Calculated properties

Task: estimate the PBE0-D3(BJ)//ωB97X-D3(BJ) result for the gas-phase dissociative electron attachment e⁻ + In(dmae) → In⁻ + dmae (dmae: 2-dimethylaminoethoxo) (remark: not checked against measurements; an atom's spin-orbit lowering may be too small).
Answer: 0 K thermochemical threshold energy 3.21 eV

Q: What does ωB97M-V//ωB97X-D3(BJ) give for the gas-phase dissociative ionization e⁻ + Ge(O)Me2 → GeMe2⁺ + O + 2 e⁻ (remark: not checked against measurements)?
A: The 0 K thermochemical threshold energy is 12.50 eV.